Calculated properties

With HSE06-D3(BJ) on r²SCAN+rVV10 geometries, we obtain for a MoSSe monolayer stacked on a MoSe2 monolayer in the AbA CaC configuration with its Se-Mo-S planes running upward (stacking sequence read from the bottom up, capital letters denote anions, lattice-matched by strain) (remark: not checked against measurements) an electrostatic potential step (vacuum above minus below) of -731.1 mV.
Calculations on an antiparallel bilayer of BN in Ab Ba stacking (site letters run upward through the stack, cations lowercase and anions uppercase) with rev-vdW-DF2 in Quantum ESPRESSO on VASP's geometries (remark: not checked against measurements) yield an electrostatic potential step (vacuum above minus below) of 0.0 mV.
With rev-vdW-DF2, we obtain for 1L H-MoSTe (S-Mo-Te, S side down) on 1L MoSe2 in the AbA BaB configuration (stacking sequence read from the bottom up, capital letters denote anions, lattice-matched by strain) (remark: not checked against measurements) an electrostatic potential step (vacuum above minus below) of 1375.1 mV, an interlayer shear mode of rigid layers of 16.6 cm-1 and an interlayer breathing mode of rigid layers of 31.8 cm-1.
With optB86b-vdW, we obtain for an antiparallel bilayer of SnS2 on ZrS2 in AbC CbA stacking (stacking sequence read from the bottom up, capital letters denote anions, lattice-matched by strain) (remark: not checked against measurements) an electrostatic potential step (vacuum above minus below) of 98.4 mV.
With HSE06-D3(BJ) on r²SCAN+rVV10 geometries, we obtain for bilayer 3R-MoSe2 with stacking sequence AbA-BcB from bottom to top (ε_biaxial = -4%, registry given bottom first, anions in caps) (remark: not checked against measurements) an electrostatic potential step (vacuum above minus below) of -33.2 mV.
Calculations on a parallel bilayer of PtSe2 on SnS2 in AbC CaB stacking (stacking sequence read from the bottom up, capital letters denote anions, lattice-matched by strain) with rev-vdW-DF2 (remark: not checked against measurements) yield an electrostatic potential step (vacuum above minus below) of -37.6 mV.
Calculations on AbC AcB-stacked antiparallel bilayer ZrSe2 (site letters run upward through the stack, cations lowercase and anions uppercase) with r²SCAN+rVV10 (remark: not checked against measurements) yield an electrostatic potential step (vacuum above minus below) of 64.2 mV, a mean electrostatic potential at the upper layer's atoms minus the lower's of 54.2 mV and an electron transfer from the lower layer to the upper of -1.49 ×10¹² cm⁻².
Calculations on an H-type MoS2/WS2 heterobilayer with AbA/BaB stacking (bottom/top) (stacking sequence read from the bottom up, capital letters denote anions, lattice-matched by strain) with HSE06-D3(BJ) on r²SCAN+rVV10 geometries (remark: not checked against measurements) yield an electrostatic potential step (vacuum above minus below) of 23.5 mV.
With optB86b-vdW, we obtain for double-layer WSSe with AbA BcB stacking order and Se-terminated outer surfaces (planes Se, W, S, S, W, Se) (site letters run upward through the stack, cations lowercase and anions uppercase) (remark: not checked against measurements) an electrostatic potential step (vacuum above minus below) of -68.4 mV, an interlayer shear mode of rigid layers of 16.2 cm-1, an interlayer breathing mode of rigid layers of 27.3 cm-1, a splitting of the top two valence bands at K of 73 meV and a mean electrostatic potential at the upper layer's atoms minus the lower's of -67.5 mV.
Calculations on a parallel bilayer of H-WTe2 on H-MoTe2 in AbA CaC stacking (stacking sequence read from the bottom up, capital letters denote anions, lattice-matched by strain) with rev-vdW-DF2 (remark: not checked against measurements) yield an electrostatic potential step (vacuum above minus below) of 100.0 mV, an interlayer shear mode of rigid layers of 15.4 cm-1 and an interlayer breathing mode of rigid layers of 23.5 cm-1.
With rev-vdW-DF2, we obtain for the AbbA CbA structure of the antiparallel (AP) bilayer with SnS2 above GaS (stacking sequence read from the bottom up, capital letters denote anions, lattice-matched by strain) (remark: not checked against measurements) an electrostatic potential step (vacuum above minus below) of -49.4 mV, an interlayer shear mode of rigid layers of 18.4 cm-1 and an interlayer breathing mode of rigid layers of 30.8 cm-1.
Calculations on bilayer α-In2Se3 with oppositely polarized layers (tetrahedral sides inward) in AcBbA BcCaB registry (layers pressed together at 1 GPa, registry given from bottom to top, anions as capital letters) with optB86b-vdW (remark: not checked against measurements; a layer's own planes slip at some shifts, so it may keep its form only by symmetry) yield an electrostatic potential step (vacuum above minus below) of -14.4 mV, an interlayer shear mode of rigid layers of 15.2 cm-1, an interlayer breathing mode of rigid layers of 26.9 cm-1 and a mean electrostatic potential at the upper layer's atoms minus the lower's of -14.5 mV.
Calculations on a parallel heterobilayer of SnS2 on HfS2 with AbC BcA stacking (stacking sequence read from the bottom up, capital letters denote anions, lattice-matched by strain) with HSE06-D3(BJ) on r²SCAN+rVV10 geometries (remark: not checked against measurements) yield an electrostatic potential step (vacuum above minus below) of -44.8 mV.
With HSE06-D3(BJ) on r²SCAN+rVV10 geometries, we obtain for a parallel bilayer of HfS2 on H-MoTe2 midway between AbA BcA and AbA CaB stacking (stacking sequence read from the bottom up, capital letters denote anions, lattice-matched by strain) (remark: not checked against measurements) an electrostatic potential step (vacuum above minus below) of -34.8 mV.
Calculations on a parallel bilayer of H-MoTe2 in AbA BcB stacking (at +2% biaxial strain, sites lettered from the bottom, anions in capitals) with HSE06-D3(BJ) on r²SCAN+rVV10 geometries (remark: not checked against measurements) yield an electrostatic potential step (vacuum above minus below) of -60.6 mV.
With HSE06-D3(BJ) on r²SCAN+rVV10 geometries, we obtain for a parallel bilayer of boron phosphide on WS2 in AbA Bc stacking (stacking sequence read from the bottom up, capital letters denote anions, lattice-matched by strain) (remark: not checked against measurements) an electrostatic potential step (vacuum above minus below) of 132.6 mV.
Calculations on a bilayer of WSSe (S-W-Se from the bottom) on MoSSe (Se-Mo-S from the bottom) in AbA AbA stacking (stacking sequence read from the bottom up, capital letters denote anions, lattice-matched by strain) with rev-vdW-DF2 (remark: not checked against measurements) yield an electrostatic potential step (vacuum above minus below) of -3.2 mV.
Calculations on an antiparallel bilayer of MgCl2 on H-MoTe2 in AbA AcB stacking (sites lettered from the bottom, anions in capitals, strained to a common lattice) with optB86b-vdW (remark: not checked against measurements) yield an electrostatic potential step (vacuum above minus below) of 107.8 mV.
Calculations on an antiparallel bilayer of GaSe-type AlS on H-MoTe2 in AbA AccA stacking (stacking sequence read from the bottom up, capital letters denote anions, lattice-matched by strain) with HSE06-D3(BJ) on r²SCAN+rVV10 geometries (remark: not checked against measurements) yield an electrostatic potential step (vacuum above minus below) of 32.1 mV.
With HSE06-D3(BJ) on r²SCAN+rVV10 geometries, we obtain for AbC AcB-stacked antiparallel bilayer SnSe2 (ε_biaxial = +4%, registry given bottom first, anions in caps) (remark: not checked against measurements) an electrostatic potential step (vacuum above minus below) of 29.5 mV.
With HSE06-D3(BJ) on r²SCAN+rVV10 geometries, we obtain for multilayer WS2 (N = 4 layers) in AbA/BcB/CaC/AbA registry (site letters run upward through the stack, cations lowercase and anions uppercase) (remark: not checked against measurements) an electrostatic potential step (vacuum above minus below) of -145.4 mV and an out-of-plane 2D polarization (positive upward) of -1.287 pC/m.
Calculations on a 3-layer stack of GaSe in AbbA BaaB AbbA stacking (site letters run upward through the stack, cations lowercase and anions uppercase) with HSE06-D3(BJ) on r²SCAN+rVV10 geometries (remark: not checked against measurements) yield an electrostatic potential step (vacuum above minus below) of 0.0 mV and an out-of-plane 2D polarization (positive upward) of 0.000 pC/m.
With rev-vdW-DF2, we obtain for a bilayer of MoSSe (S-Mo-Se from the bottom) midway between AbA BcB and AbA CaC stacking (site letters run upward through the stack, cations lowercase and anions uppercase) (remark: not checked against measurements) an electrostatic potential step (vacuum above minus below) of 1386.4 mV.
With rev-vdW-DF2 in Quantum ESPRESSO on VASP's geometries, we obtain for bilayer 3R-MoS2 with stacking sequence AbA-BcB from bottom to top (site letters run upward through the stack, cations lowercase and anions uppercase) (remark: not checked against measurements) an electrostatic potential step (vacuum above minus below) of -63.0 mV.
With optB86b-vdW, we obtain for AbC AcB-stacked antiparallel bilayer SnS2 (layers pressed together at 1 GPa, registry given from bottom to top, anions as capital letters) (remark: not checked against measurements) an electrostatic potential step (vacuum above minus below) of 27.6 mV, an interlayer shear mode of rigid layers of 24.8 cm-1, an interlayer breathing mode of rigid layers of 40.0 cm-1 and a mean electrostatic potential at the upper layer's atoms minus the lower's of 27.9 mV.
With HSE06-D3(BJ) on r²SCAN+rVV10 geometries, we obtain for a bilayer of H-WSTe (S-W-Te from the bottom) on WSe2 midway between AbA BcB and AbA CaC stacking (stacking sequence read from the bottom up, capital letters denote anions, lattice-matched by strain) (remark: not checked against measurements) an electrostatic potential step (vacuum above minus below) of 1473.1 mV.
Calculations on an antiparallel bilayer of WSi2N4 on MoSi2N4 midway between AbBcBbA BaAcAaB and AbBcBbA CbBaBbC stacking (sites lettered from the bottom, anions in capitals, strained to a common lattice) with optB86b-vdW (remark: not checked against measurements) yield an electrostatic potential step (vacuum above minus below) of 1.8 mV.
With HSE06-D3(BJ) on r²SCAN+rVV10 geometries, we obtain for a parallel bilayer of PtSe2 on HfS2 in AbC CaB stacking (stacking sequence read from the bottom up, capital letters denote anions, lattice-matched by strain) (remark: not checked against measurements) an electrostatic potential step (vacuum above minus below) of 41.2 mV.
Calculations on a bilayer of WSSe (S-W-Se from the bottom) on WSe2 in AbA AbA stacking (stacking sequence read from the bottom up, capital letters denote anions, lattice-matched by strain) with rev-vdW-DF2 (remark: not checked against measurements) yield an electrostatic potential step (vacuum above minus below) of 662.9 mV.
Calculations on the AbbA CbA structure of the antiparallel (AP) bilayer with SnS2 above GaSe (stacking sequence read from the bottom up, capital letters denote anions, lattice-matched by strain) with optB86b-vdW (remark: not checked against measurements) yield an electrostatic potential step (vacuum above minus below) of -130.8 mV, an interlayer shear mode of rigid layers of 17.6 cm-1 and an interlayer breathing mode of rigid layers of 28.1 cm-1.
Calculations on a parallel bilayer of ZrS2 on H-MoTe2 midway between AbA BcA and AbA CaB stacking (sites lettered from the bottom, anions in capitals, strained to a common lattice) with optB86b-vdW (remark: not checked against measurements; rough, as the gap is nearly or fully closed) yield an electrostatic potential step (vacuum above minus below) of -456.9 mV.
With HSE06-D3(BJ) on r²SCAN+rVV10 geometries, we obtain for 8-layer WSe2 with AbA BcB CaC AbA BcB CaC AbA BcB stacking (site letters run upward through the stack, cations lowercase and anions uppercase) (remark: not checked against measurements) an electrostatic potential step (vacuum above minus below) of -320.7 mV and an out-of-plane 2D polarization (positive upward) of -2.840 pC/m.